periclase (magnesia), P atom occupying an O lattice site, neutral, 1 unpaired electron, 1e20 defects/cm³, 300 K, relaxation-time approximation
functional: HSE06 (partly with r2SCAN force constants) + T-matrix and Boltzmann transport
remark: the same calculation in r2SCAN missed its lab check; leaves out scattering by the defect's spin or reorientation; the change in the bonds probably reaches beyond the atoms calculated
phonon frequency (below which 50% of the heat is carried): 5.5 THz
phonon mean free path (below which 50% of the heat is carried): 28 nm

carbon (C) (space group Fd-3m), substitutional Ga, charge -1, no free-carrier scattering, 1e20 defects/cm³, 300 K, relaxation-time approximation
functional: PBEsol (partly with r2SCAN force constants) + T-matrix and Boltzmann transport
remark: the same calculation in r2SCAN missed its lab check on dopants that give free carriers
phonon frequency (below which 50% of the heat is carried): 7.1 THz
phonon mean free path (below which 50% of the heat is carried): 200 nm